Calculated properties

When the (112̄0) surface of LiAuH₂ (R3̄m, #166) (11.0-Å-thick slab) is calculated with mTASK, the EA is 2.62 eV.

When the (001) surface of GeTe2 (C2/c) (11.5 Å film) is calculated with HSE06 (remark: doubtful: this k-mesh is coarse for a metal), the EA is 4.66 eV.